Calculated properties

Q: What does DFT (r2SCAN) give for Si substituting for Ru at the Σ3 (112)[1-10] symmetric tilt grain boundary in CsCl-type RuAl (1.15 solute atoms/nm²) (remark: not checked against measurements)?
A: The segregation energy relative to the equivalent site in bulk RuAl (negative if bound), most stable site is -0.74 eV.